First-principles data

TiMo₂ReS₈ in P3m1, +3% (0001) biaxial strain, out-of-plane dimension fixed | WC | net spin moment 0.00 μB/atom
BaFe2HfO6 in R3 | GGA-PBEsol | net spin moment 0.00 μB/atom
AuInV₄Se₈ in F4̄3m | r²SCAN | net spin moment 0.57 μB/atom
MgLaCrO₄ in P4/nmm | PBE+U | net spin moment 0.00 μB/atom